Calculations on an O atom (bonded to 1 In and 2 Ga; 2.87 Å from the defect) at an O vacancy holding one H (charge +1; as H on metal; the missing O was bonded to 1 In, 1 Ga and 1 Zn; nearest metals In at 1.7 Å, Ga at 2.1 Å, Zn at 2.2 Å, Zn at 2.8 Å and Ga at 3.0 Å) in amorphous InGaZnO4 (cooled at 3 K/ps) with LAK on r2SCAN geometries (remark: such values missed their lab check; a learned potential made the glass) yield a NQCC C_Q for ¹⁷O of 3.48 MHz.
Calculations on an O atom (bonded to 2 Ga and 1 Zn; 2.44 Å from the defect) at an O vacancy (charge +2; the missing O was bonded to 2 In, 1 Ga and 1 Zn; nearest metals In at 2.1 Å, Ga at 2.2 Å, Zn at 2.5 Å, Zn at 3.6 Å and In at 3.6 Å) in amorphous multicomponent oxide with In, Ga and Zn cations in a mole ratio of 1:3:2 with r²SCAN (remark: such values missed their lab check; a learned potential made the glass) yield a NQCC C_Q for ¹⁷O of 5.39 MHz and a quadrupolar asymmetry parameter ηQ of 0.38.
With LAK on r2SCAN geometries, we obtain for an O atom (bonded to 4 In at 2.08 to 2.37 Å) in a-In₂O₃ (defect-free, melt-quenched sample 2) (remark: such values missed their lab check; a learned potential made the glass) a NQCC C_Q for ¹⁷O of -2.58 MHz.